Simulation summary

We ran r2SCAN ΔSCF on r2SCAN+rVV10 geometries on a Hf atom (bonded to 4 Cl, and to N of the surface) of intact adsorbed HfCl4 on bare cubic TaN(100), distorted (coverage 0.65 per nm²) (remark: not checked against measurements; the thin slab distorts; the surface is metastable, as it has a lower form; the slab is probably too thin, so it may be 0.4 eV off; less sure for a transition metal in a compound) and found that its Hf 4f7/2 binding energy shift relative to Hf bonded to 4 Cl in gas-phase HfCl₄, with the work function of the adsorbate-free surface added is -5.34 eV, its initial-state Hf 4f7/2 CLS vs Hf bonded to 4 Cl in HfCl₄(g), after adding Φ of the adsorbate-free surface is -1.97 eV and its relaxation contribution to the Hf 4f7/2 chemical shift relative to Hf bonded to 4 Cl in the free HfCl₄ molecule, after addition of the adsorbate-free substrate's work function is -3.37 eV.
When a Hf atom (bonded to 4 Br, and to O of the surface) of intact adsorbed HfBr4 on Si(100)-(2×1) with every dimer capped by one OH and one H, the OH groups aligned on one side of the row (surface coverage 0.85 nm⁻²) is calculated with HSE06 ΔSCF on r2SCAN+rVV10 geometries (remark: not checked against measurements; less sure, as electrons probably drifted into a level that the hole pulls down; less sure for a transition metal in a compound), the EB(Hf 4f7/2) − EB(Hf 4f7/2 of Hf bonded to 4 Br in gas-phase HfBr₄) is -2.00 eV.